Simulation summary

Y substituting for Sc in ScPdNi4 in F-43m (1 in 4) was studied in revTPSS (remark: doubtful: it includes the strain energy of another functional's geometry), where its substitution energy equals 0.34 eV.